Computed values

crystal & space group & functional & largest screened d-shell local moment in the paramagnetic phase [μB] & maximum instantaneous local moment of a d shell [μB] & m*/m$_{band}$ \\
\hline
Ba3La6CoCu2 & P-31m & PBEsol+DMFT & 0.056 & 1.398 & 1.009 \\